DFT results

compound	symmetry	system	method	directionally averaged κ_L at 300 K from the r2SCAN phonon BTE with one element's mass altered [W m⁻¹ K⁻¹]	maximum directional κ_L at 300 K from the r2SCAN phonon Boltzmann transport equation with one element's mass modified [W m⁻¹ K⁻¹]	r2SCAN BTE phonon thermal conductivity κ_ph in the direction of poorest heat conduction at 300 K, with one element assigned a different mass [W m⁻¹ K⁻¹]	ratio of κ_ph along the most conductive direction to that along the least conductive at 300 K with one element assigned a different mass (Boltzmann transport, r²SCAN meta-GGA)	direction-averaged κ_L at 300 K without isotope scattering (r2SCAN phonon BTE, modified atomic mass for one element) [W m⁻¹ K⁻¹]	mean phonon Γ/ω at 300 K (r2SCAN BTE, atomic mass of one species altered) [%]
orthorhombic Be3WN4	Pmn2_1	temperature: 300, mass of: W, mass: 14.0	Boltzmann equation in r²SCAN, with W's mass set to 14	67.33	73.42	61.86	1.19	67.75	0.40